Simulation summary

r2SCAN ΔSCF on r2SCAN+rVV10 geometries predicts that a Si atom (bonded to 2 F, and to O of the surface) of intact adsorbed SiF2 on Si(100)-(2×1) with one OH and one H coadsorbed on each dimer in a non-alternating arrangement along the row (coverage 0.85 per nm²) (remark: its lab check passed, but had no case like this; the surface is metastable, as it has a lower form; at best metastable, as a reacted form is lower) has a core-level Si 2p3/2 binding energy (from the vacuum level of the adsorbate-free surface, calibrated to one measured line) of 106.58 eV, a core-level Si 2p3/2 binding-energy shift (relative to the substrate's own line) of 3.01 eV, an initial-state part of the Si 2p3/2 shift (relative to the substrate's own line) of 0.78 eV and a final-state (screening) part of the Si 2p3/2 shift (relative to the substrate's own line) of 2.23 eV.
HSE06 ΔSCF on r2SCAN+rVV10 geometries gives a Si atom (in C3H9OSi; bonded to H, O and C, and to O of the surface) of the adsorbed product of the step O-H* + SiHMe(OEt)2 → O-SiHMe(OEt)* + EtOH on amorphous SiO2 with a surface OH density of 4.1 nm⁻² (coverage 0.69 per nm²) (remark: its lab check passed, but had no case like this; one small patch, and a learned potential made the glass; the surface is metastable, as it has a lower form; the product may have lower forms) a core-level Si 2p3/2 binding energy (from the vacuum level of the adsorbate-free surface, calibrated to one measured line) of 107.54 eV and a core-level Si 2p3/2 binding-energy shift (relative to the substrate's own line) of -1.37 eV.